First-principles data

## SrPd3Ga5 (space group Cmcm)
r²SCAN results
reflectivity for light of wavelength 450 nm: 49 %
reflectivity for light of wavelength 550 nm: 58 %
reflectivity for light of wavelength 633 nm: 65 %
reflectivity for light of wavelength 650 nm: 66 %

## Ti4MnFe (space group #123)
r²SCAN results
reflectivity for light of wavelength 450 nm: 54 %
reflectivity for light of wavelength 550 nm: 54 %
reflectivity for light of wavelength 633 nm: 54 %
reflectivity for light of wavelength 650 nm: 54 %